Calculated properties

PBE0-D3(BJ)//ωB97X-D3(BJ) predicts that dissociative electron ionization of gaseous As(CF3)2 to CF3, rearranged As(CF3)⁺ and 2e⁻ (remark: not checked against measurements) has a thermochemical threshold energy at 0 K of 11.00 eV.
r²SCAN + SOC + Boltzmann transport with a constant mean free path predicts that Pt3Al [Pm-3m] (r2SCAN structure) (remark: the same calculation in r2SCAN missed its lab check; the lattice has imaginary phonons at 295 K in one or more functionals) has an apparent carrier density from the size of the mean Hall coefficient at 295 K of 2.87 ×10²² cm⁻³ and a Hall mobility at 295 K per nm of mean free path of 1.88 cm²/(V s).
r²SCAN+rVV10//rev-vdW-DF2 predicts that the dissociation step *Co(CO)3(NO) → *Co(CO)2(NO) + *CO on the (0001) facet of Co (remark: the same calculation in rev-vdW-DF2 missed its lab check; a ligand is bound by another atom than usual; its magnetic state may differ from rev-vdW-DF2's; it probably has a faster way to split; no saddle, as the path falls straight to the products; the top lies below the separated reactants or products) has an energy of the proposed path's top above the adsorbed reactant of -0.01 eV.
r2SCAN gives a Zn atom (neighbours O at 1.95, 1.99, 2.06 and 2.09 Å; nearest metal Zn at 2.89 Å) in a-In-Zn-O (cation ratio In:Zn = 1:2) (defect-free, quenched sample 1) (remark: not checked against measurements; a learned potential made the glass) an initial-state Zn 1s binding-energy shift (relative to its element's mean in the defect-free film) of 0.40 eV.
HSE06 on r²SCAN geometries gives an O atom (bonded to 1 In and 2 Ga; 2.60 Å from the defect) at an O vacancy holding one H (charge -1; as H on metal; the missing O was bonded to 3 In and 1 Ga; nearest metals Ga at 1.4 Å, In at 2.0 Å, In at 2.5 Å, In at 3.6 Å and Ga at 3.9 Å) in amorphous mixed oxide of indium, gallium and zinc in the atomic proportions 3:1:1 (remark: such values missed their lab check; a learned potential made the glass; metals trap two of the electrons, and in HSE06 such forms are almost never as stable as charge +1) a quadrupole coupling C_Q of ¹⁷O of 6.41 MHz.
r²SCAN ΔSCF on HSE06 geometries predicts that a Si atom (bonded to 3 O at 1.60 to 1.62 Å and 1 Cl at 2.03 Å; bonded to the added Cl; 3.2 Å into the amorphous SiO2 from the interface) at a Si dangling bond (backed by three O) with added Cl (charge 0; 2.9 Å into the amorphous SiO2 from the interface) in a stack of SiO2/Si(001) interface (remark: atoms' shifts narrowly missed their lab check; one small model of the interface; the frozen core made Si's shifts 12% too large in test molecules; includes this model's interface dipole) has a core-level Si 2p binding-energy shift (relative to the mean line inside the Si without the defect) of 4.28 eV.
r²SCAN+rVV10 predicts that a C atom (in C3H9O3Si; bonded to 3 H and O) of the adsorbed product of the step O-SiMe3* + O3 → O-SiMe2(OOOMe)* (earlier: SiMe3(NMe2) binds at O-H and loses NMe2 as HNMe2) on α-cristobalite SiO2 (101) with silanol number αOH = 4.9 nm⁻² (single silanols) (coverage 0.61 per nm²) (remark: the product may have lower forms) has a bond length C-H of 1.09 Å, a bond length C-O of 1.43 Å and a height above the adsorbate-free surface's top heavy atom of 1.8 Å.
PBEsol at r²SCAN's lattice gives a pair made of an O interstitial and substitutional C in diamond cubic silicon (charge 0, Cs symmetry, local vibrational mode: the 2nd highest of 5) a harmonic wavenumber (64-site cell, one k-point) of 673 cm-1.
r²SCAN+rVV10//rev-vdW-DF2 predicts that atomic I adsorbed on Mo/Si-terminated tetragonal MoSi2(110) (remark: the same calculation in rev-vdW-DF2 missed its lab check on binding energies) has a harmonic free energy of adsorption at 10 Pa (200 °C) of -1.91 eV, a harmonic free energy of adsorption at 10 Pa (300 °C) of -1.71 eV and a harmonic free energy of adsorption at 10 Pa (400 °C) of -1.51 eV.
HSE06 on r²SCAN+rVV10 geometries gives Mg-Ta co-doped wurtzite AlN with 25% Mg and 12.5% Ta on the cation sites ((0001) film at -1% biaxial strain, one quasi-random Al30Mg12Ta6N48 cell) (remark: this method missed its lab check) a calculated band gap (counting any defect levels) of 2.71 eV.
DD-PBE0 on HSE06 geometries gives a N interstitial in ordered Hf0.5Zr0.5O2 [Pc, #7] (polar orthorhombic phase, Hf and Zr in alternate (001) planes, charge +2, spin 1/2, about C1 symmetry, nucleus: O with 1 N at 1.37 Å, 2 Hf at 2.25 to 2.27 Å and 1 Zr at 2.54 Å, 1.37 Å from the atom with the most spin) an isotropic ¹⁷O hyperfine coupling a of -17.3 MHz, an axial ¹⁷O hyperfine coupling b (A∥ = a + 2b) of -20.2 MHz, a quadrupole coupling eQVzz/h of ¹⁷O of -12.4 MHz and a net spin on the atom (in its Voronoi cell) of 0.106 electrons.
rev-vdW-DF2 gives Ta(HF)(NH)F4* → Ta(NH)F4* + HF* on TaN(10-11) (ε phase, N-term.) (remark: this method missed its lab check; a bond is so stretched that an adsorbate may be little more than its pieces; freeing the products takes more than this barrier; no saddle was found on the path; a reactant or product has no intact minimum) an energy of the proposed path's top above the adsorbed reactant of 0.03 eV.
RPBE//rev-vdW-DF2 gives the decomposition of adsorbed SiH2N(C(CH3)(NCH3))(CH3) to adsorbed SiHN(C(CH3)(NCH3))(CH3) and adsorbed H over Ru(10-15) (remark: the top lies below the separated reactants or products) an activation barrier from the adsorbed reactant of -0.01 eV.
RPBE + transition-state theory with r²SCAN vibrations gives V_Si on the Si-terminated (211) surface of CuAl2-type Ta2Si (top atoms shifted to the lowest form found in the cut's own cell) (remark: the same calculation in r2SCAN missed its lab check on pure metals' adatoms; this form of the face wouldn't be stable in equilibrium) a log10 of the defect's own diffusion coefficient in cm²/s at 300 °C (along [-111]) of -12.6, a log10 of the surface mass-transport diffusivity δD in cm³/s at 100 °C (along [-111], stoichiometric crystal) of -31.6, a log10 of the surface mass-transport diffusivity δD in cm³/s at 300 °C (along [-111], stoichiometric crystal) of -24.0 and a log10 of the surface mass-transport diffusivity δD in cm³/s at 400 °C (along [-111], stoichiometric crystal) of -21.9.
HSE06 on r²SCAN+rVV10 geometries gives a 4-layer stack of H-MoTe2 in AbA BcB CbC BcB stacking (sites lettered from the bottom, anions in capitals) (remark: not checked against measurements) a share of the conduction band minimum on layer 1 from the bottom of 14 %, a share of the conduction band minimum on layer 2 from the bottom of 33 %, a share of the conduction band minimum on layer 3 from the bottom of 38 % and a share of the conduction band minimum on layer 4 from the bottom of 15 %.
LAK with a full core hole on r²SCAN geometries predicts that an O atom (neighbours Ga at 1.88 Å (which has 4 O), Zn at 1.99 Å (4 O), Zn at 2.11 Å (4 O), In at 2.26 Å (5 O); 1.75 Å from the defect) at an O vacancy (charge +2; the missing O was bonded to 1 In and 2 Zn; nearest metals In at 2.2 Å, Zn at 2.4 Å, Zn at 2.5 Å, Ga at 2.7 Å and Ga at 2.8 Å) in amorphous InGaZnO4 (1 eV broadening, energy scale calibrated to ZnO's measured peak) (remark: such values missed their lab check; a learned potential made the glass) has an onset of the O K-edge absorption (where the cross-section reaches 0.25 Mb) of 532.14 eV, a centroid of the O K-edge absorption (over 528 to 548 eV) of 538.50 eV, a peak energy of the O K-edge absorption (1st of 2 peaks) of 534.0 eV and a peak energy of the O K-edge absorption (2nd of 2 peaks) of 544.3 eV.